DFT results

According to r²SCAN, the (011) surface of YCu2ScS4 in P21/m (remark: perhaps lowered by a distortion) has a surface formation energy of 0.56 J m-2.